Simulation summary

crystal & space group & system & theory & calculated energy gap [eV] \\
\hline
(010) B3SbAs2 surface & Imm2, No. 44 & 5.2 Å film & HSEsol & 0.00 \\